Computed values

H-decorated O vacancy near the interface of amorphous Al2O3 on amorphous InGa3Zn2O8, 0.8 Å into the a-InGa3Zn2O8 from interface 2 by HISS (remark: one site in one model; one charge is only metastable; the glass itself may hold the carrier; the passivant doesn't stay bonded at the defect; includes a wider rearrangement of the stack; the same calculation in HSE06 missed its lab check) => ε(+3/+1) − E_VBM, a-InGa3Zn2O8 3.97 eV